First-principles data

Compound	Space group	System	Functional	Remark	Result
ordered Al$_{0.25}$In$_{0.75}$O	Amm2	-	r²SCAN	-	calculated band gap 1.8 eV
NiHfAs$_2$	P4/nmm	(100) facet, 7.6 Å film	r²SCAN+rVV10	-	surface energy 1.6 J/m2
RuIr$_3$Co	C2/m	-	vdW-DF2	-	magnetic moment 0.3 μB/atom
In5Se	Cm	-	SOGGA	-	density of states within about 0.2 eV of the Fermi level 0.396 states/eV per atom
Pd$_7$Ni$_5$	-	slab cut parallel to the (100) plane, about 11 Å thick	BEEF-vdW	-	calculated band gap 0.0 eV
In$_2$Al$_2$BAs$_5$	R3m	(11-20) facet, 6.0 Å film	r²SCAN	-	ionization potential 4.8 eV
Zr8Ge2C3N3	P-3m1	neutral C vacancy (site 2 of 2), 48-atom cell, from the pure elements	GGA-PBEsol	-	formation energy 2.3 eV
wolframite InTaO$_4$	P2/c	$\mathrm{Ir_{Ta}}$, 1 in 4	r²SCAN	-	lattice constant a 4.823 Å; lattice constant b 5.784 Å; lattice constant c 5.176 Å; mean distance from the doped site to its 6 nearest neighbours 1.976 Å; change in volume per atom -0.538 %
BaTeSe$_2$	C2/c	(001) facet, 14.4 Å film	HSE12	-	calculated smallest direct gap 1.505 eV
TiSn2S6	P-31m	-	PBEsol+DMFT	-	largest lasting moment of a d shell in the paramagnet 0.000 μB; largest instantaneous moment of a d shell 1.385 μB
SrPd$_2$In	P6$_3$/mmc	(10-10) facet, 7.9 Å film	optB88-vdW	doubtful: it includes the strain energy of another functional's geometry	surface energy 1.2 J/m2
Ti$_6$Ni$_2$N	C2/m	(100) facet, 15.1 Å film	r²SCAN	-	calculated band gap 0.0 eV
Mg2ZnO3	Cmmm	-	r²SCAN+rVV10	-	formation energy -2.5 eV/atom
YInSe$_3$	R3m	$\mathrm{S_{Se}}$ (next to 1 In), 1 in 21	MACE-MPA-0+D3(BJ) (machine-learned potential)	-	substitution energy -0.5 eV
Sr$_3$MgP	Pm-3m	-	r²SCAN	-	density of states within about 0.4 eV of the Fermi level 0.808 states/eV per atom
LiTlCl$_4$	C2/m	-	HSE06+D3	-	lattice constant a 13.42 Å; lattice constant b 3.887 Å; lattice constant c 6.370 Å; density 3.963 g/cm³; mean distance to the nearest neighbour 2.492 Å; β of the conventional cell 117.0 °
Nb$_3$W$_5$Mo$_8$	Cmmm	$\mathrm{Zr_{Nb}}$ (site 1 of 2), 16.7% Zr	r²SCAN	-	lattice constant a 3.180 Å; lattice constant b 4.518 Å; lattice constant c 36.08 Å; mean distance from the doped site to its 8 nearest neighbours 2.825 Å; change in volume per atom 0.580 %
WSnS3Se	Imm2	(110) surface, 15.3 Å film	HSE	doubtful: it includes the strain energy of another functional's geometry	surface energy 0.2 J/m2
CaYPd$_4$Al$_2$	P-6m2	(11-20) facet, 6.5 Å film	HSE	-	density of states within about 0.2 eV of the Fermi level 0.424 states/eV per atom
TiNiGeSi	Pmn21	-	SevenNet-0 (machine-learned potential)	without LO-TO splitting	highest zone-center phonon 329 cm-1
NbMo$_2$Si$_6$	C222	-	HSEsol	-	density of states within about 0.4 eV of the Fermi level 0.219 states/eV per atom
LiScAuAl	F-43m	$\mathrm{Lu_{Sc}}$, 1 in 8	r²SCAN	-	substitution energy 0.2 eV
Ba4PdCuZn2	P-6m2	Ga substituting for Zn (next to 3 Pd), 1 in 8	r²SCAN	-	density of states within about 0.4 eV of the Fermi level 0.848 states/eV per atom
ScMnF5	C2/c	In substituting for Mn, 1 in 4	HSE	-	lattice constant a 8.980 Å; lattice constant b 6.643 Å; lattice constant c 7.848 Å; mean distance from the doped site to its 4 nearest neighbours 2.195 Å; change in volume per atom 3.981 %